Computed values

[LDA on r2SCAN+rVV10 geometries] polar o-phase (Pca21) ZrO₂ (001) film with 2 layers of metal ions and vacuum on both sides, polar axis along c, 2 H₂O adsorbed on each surface and 1 H⁺ transferred from the positive to the negative surface per 27 Å² cell (remark: not checked against measurements; sensitive to the arrangement of H): electron potential energy in vacuum outside the positive polar surface minus that outside the negative one = 0.35 eV